* monoclinic HfO2, Al–H defect pair (Al_{Hf}–H_{i}), net spin 1 μB at charge -1 and 0 μB at charge -2, in a metastable form at charge -2: hybrid DFT (HSE06) (remark: one charge is never the lowest (negative U); a lower electronic state was found; one charge would lose its carrier to a band; depends on the cell's size; such barriers missed their lab check, and real ones can be far lower) classical electron capture barrier at charge -1 from the configuration coordinate diagram 0.22 eV, electron capture barrier from Marcus theory (initial charge state -1) 0.21 eV
* β-Si3N4, N-site P (PN), on the N site with 3 Si neighbours at a mean 1.74 Å, net spin 1 μB at charge +1 and 0 μB at charge 0, in a metastable form at charge +1: DD-r2SCAN (remark: one charge is never the lowest (negative U); one vibration describes it poorly; from an extrapolated curve; such barriers missed their lab check, and real ones can be far lower) classical hole-capture energy barrier from the crossing of the configuration-coordinate curves, initial charge 0 0.03 eV